Calculated properties

crystal & system & functional & remark & migration energy barrier to a distance of 10 Å, referenced to the lowest site [eV] \\
\hline
amorphous Al$_{2}$SiO$_{5}$ with one added Mg atom & charge +2, mean over cells & HSE06 on r2SCAN geometries & not checked against measurements; a learned potential made the glass; a lower path may be missing & 2.09 \\
amorphous SiO$_{2}$ with one added Ir atom & charge 0, mean over cells & DFT (r2SCAN) & not checked against measurements; a learned potential made the glass & 2.11 \\
amorphous Ga$_{2}$O$_{3}$ with one added K atom & charge +1, mean over cells & DD-PBE0 on r2SCAN geometries & not checked against measurements; a learned potential made the glass; a lower path may be missing & 3.64 \\
an extra Mg atom in fluorosilicate glass (SiOF) with 7% F & charge +2, mean over cells & r2SCAN+rVV10 on r2SCAN geometries & not checked against measurements; the glass is a bond-switching model & 1.21 \\